Calculated properties

compound  symmetry  system  theory  remark  result
Si4O5N2 on Si(001)  -  O atom (bonded to 3 Si at 1.75 to 1.92 Å; 4.7 Å from the defect's centre; 0.7 Å into the amorphous Si4O5N2 from the interface) at an N vacancy (charge +1; 1.6 Å into the amorphous Si4O5N2 from the interface) in a stack  HSE  one small model of the interface  ground-state O partial charge from intrinsic atomic orbitals -0.81 e
CH$_{3}$CH$_{2}$CH$_{2}$CH$_{3}$* → CH$_{3}$CH$_{2}$CH$_{2}$CH$_{2}$* + H* on Al/Cu-terminated η2-CuAl(001) (axes b < c < a)  -  -  optB88-vdW//rev-vdW-DF2  the same calculation in rev-vdW-DF2 missed its lab check  intrinsic activation energy of the surface step, from the adsorbed reactant 1.48 eV; transition-state energy referenced to the vapour-phase reactant 0.99 eV
mono-I-terminated Ge(100)-(2×1) (one I bonded to each dimer atom)  -  etch step (*Ge)2(*GeI)GeI + HF(g) → (*Ge)2GeIF + *GeHI (HF breaking the Ge-Ge dimer bond), 1.28 nm² cell  HSE06-D3(BJ)//r2SCAN+rVV10  not checked against measurements  initial-state adsorption energy E$_{ads}$ (negative values indicate binding) -0.21 eV; reaction energy from the separated reactants to the product 0.94 eV; ΔE$_{rxn}$ (separated reactants → product, most favourable site found) 0.77 eV
amorphous WO3  -  reaction W-O + HF → W-F + H-O of one molecule with one W-O bond, at one 1.94 Å bond picked as typical, with the attacked W bonded to 6 O, and the leaving O to 2 W at an angle of 121° to the bond  r2SCAN on r2SCAN+rVV10 geometries  the same calculation in r2SCAN+rVV10 missed its lab check on reaction energies; a learned potential made the glass; its cells are open ones, with large voids; the search is unsure in glasses with a metal; the attacked bond doesn't fully break  reaction energy relative to the gas-phase molecule and the pristine glass (negative = exothermic) 0.32 eV
β-Si3N4  P63/m  Ti on Si's site next to interstitial H, net spin 1 μB at charge 0 and 0 μB at charge -1, in a metastable form at charge -1  r2SCAN + one-dimensional multiphonon theory with HSE06 coupling  a lower electronic state was found; such values missed their lab check badly, and real capture can be far faster  direct multiphonon electron capture cross-section at 300 K, charge state 0 1.2e-14 cm²
Ta substitutionals on Si sites at the (113) TB in C54 TiSi$_{2}$  -  1.4 solute atoms per nm², with a the shortest axis and c the longest  GGA-PBEsol  not checked against measurements  lowest segregation energy relative to the same kind of site in bulk TiSi$_{2}$ (negative if bound) -1.97 eV
NbC  Fm-3m, #225  F at a vacancy trap on the C sublattice, F next to 6 Nb and 12 C  r²SCAN  -  F vibrational energy ħω (lowest of three modes, frozen host lattice) 26 meV; energy quantum of the second-highest of the three localised fluorine vibrations with the host held fixed 26 meV; highest vibrational mode energy ħω of F (host atoms fixed) 26 meV
4H-SiC  -  pair made of a Ge-for-Si substitution and an O-for-C substitution (Ge$_{Si}$–O$_{C}$), 4H polytype, charge +1, spin 1/2, on the hexagonal site of C and the quasi-cubic site of Si, about Cs symmetry, nucleus: O with 3 Si at 1.83 to 1.85 Å, part of the defect, 2.56 Å from the atom with the most spin  HSE  -  N$_{p}$↑ − N$_{p}$↓ in the atom's PAW sphere 0.056 electrons
zircon-type ZrSiO$_{4}$  -  S-for-O substitution (S$_{O}$), in the growth that favours it most, with chemical potentials relative to the elements of -0.29 eV for S and -3.34 eV for O  r2SCAN with HSE06 band edges  an unsure finite-size correction; not checked against measurements  formation energy (charge +4, Fermi level at VBM) -3.60 eV
wurtzite ZnO  P63mc  P on O's site  DD-RSH-CAM  a further charge may be stable; this method missed its lab check  upper limit of the stable charge-state range 7 e; q$_{min}$ (lowest stable charge state) -1 e
α-quartz SiO$_{2}$(0001) surface with 9.7 F atoms/nm²  -  etch step (*O)2SiF2 + HF(g) + H2O(g) → (*O)SiF3 + *OH + H2O(g) (HF breaking the Si-O back bond, with H2O as the proton's relay), 1.44 nm² cell  HSE06-D3(BJ)//r2SCAN+rVV10  not checked against measurements; a state may be no true minimum  ΔE (separated reactants → separated products) 0.10 eV
[Au(C$_{2}$H$_{8}$N$_{2}$)(OH)] in water  -  linear, singlet, ligand bound by 1 amine N; ligand, in any protonation state: ethylenediamine  ωB97M-V/SMD//B3LYP-D4 with no outer waters  -  HOMO eigenvalue -9.392 eV; LUMO energy (may be a diffuse state) 1.111 eV; ΔG$_{solv}$ (implicit solvent) -92.8 kJ mol⁻¹; molecular electric dipole moment 11.53 D